Computed values

According to PBEsol, grain boundary diffusion of As along the Σ5 (210)[001] symmetric tilt grain boundary in fcc Cu (remark: the same calculation in r2SCAN missed its lab check) has a substitutional As energy relative to the most stable As site there of 0.00 eV, an energy of the As_Cu–V_Cu pair relative to the most stable As state there of 0.43 eV and an As interstitial(cy) energy relative to the As ground-state configuration there of 0.32 eV.